Simulation summary

| Compound | Space group | Method | Remark | Debye temperature (elastic) [K] |
|---|---|---|---|---|
| monoclinic HfSc5N6 | C2/m | DFT (PBEsol) | - | 793.5 |
| orthorhombic Rb2GeClI2Br | Immm | vdW-DF2 | - | 135.0 |
| CaAsP | Pm | MACE-MPA-0 (machine-learned potential) | - | 306.3 |
| orthorhombic SnBa3Cl2 | Immm | DFT (PBEsol) | - | 160.5 |
| monoclinic Zn3MgS2Se2 | Pm | DFT (PBEsol) | - | 290.9 |
| rhombohedral Sc2C3N6 | R32 | DFT (PBEsol) | - | 525.2 |
| monoclinic Zn3AuIr2 | P2/m | r2SCAN meta-GGA | - | 312.7 |
| rhombohedral GaZr2C | R3m | DFT (PBEsol) | - | 469.8 |
| monoclinic Cu2Na2Rb2SbP | Pm | MACE-MPA-0 (machine-learned potential) | doubtful | 185.5 |
| monoclinic SnPb2CaTe2S2 | P2/m | DFT (PBEsol) | - | 222.4 |
| orthorhombic CoNbTa | Fmmm | DFT (PBEsol) | - | 341.2 |
| CaZnSiGeN4 | I-4 | DFT (PBEsol) | - | 539.2 |
| monoclinic Al3Ir2La2 | C2/m | DFT (PBEsol) | - | 280.2 |
| monoclinic Hf5CN4 | C2/m | DFT (PBEsol) | - | 522.2 |
| cubic CoSiGe | F-43m | PET-OMat-S (machine-learned potential) | - | 405.4 |
| rhombohedral ZnCd2BeS4 | R3m | DFT (PBEsol) | - | 287.1 |
| trigonal RhBa2 | P-3m1 | DFT (PBEsol) | - | 95.36 |
| cubic YNaRbCsCl6 | F-43m | DFT (PBEsol) | - | 203.7 |
| Cs4Ca4AsPSb2 | I4mm | r2SCAN meta-GGA | - | 164.7 |
| tetragonal ordered AlP0.5As0.5 | I-42d | PET-MAD-S 1.6 (machine-learned potential) | - | 447.7 |
| tetragonal ZrSc3 | P4/mmm | DFT (PBEsol) | - | 321.3 |
| triclinic InHgTlBr3Cl3 | P1 | r2SCAN meta-GGA | - | 102.8 |
| monoclinic CsIBr | Cm | r2SCAN meta-GGA | - | 66.57 |
| monoclinic Pt5FePd | Cm | SevenNet-0 (machine-learned potential) | - | 214.1 |
| monoclinic Nb3CN2 | P2_1 | DFT (PBEsol) | doubtful: it relaxed to a cell whose proportions differ from the given one's by over 8% | 720.8 |
| orthorhombic PtReHf2 | Cmmm | r2SCAN meta-GGA | - | 282.0 |
| monoclinic ZrMgLi2Se4 | P2/m | DFT (PBEsol) | - | 310.8 |
| LaBiO2Te | P21/m | SevenNet-0 (machine-learned potential) | - | 206.4 |
| CdFeGe2O6 | C2/c | PET-OMat-S (machine-learned potential) | - | 380.8 |
| monoclinic CoNbHfSi2 | C2/m | DFT (PBEsol) | - | 485.6 |
| rhombohedral ordered ScSe0.5S0.5 | R3m | DFT (PBEsol) | - | 466.4 |
| cubic ordered K0.25Na0.75H | Pm-3m | DFT-LDA | - | 456.9 |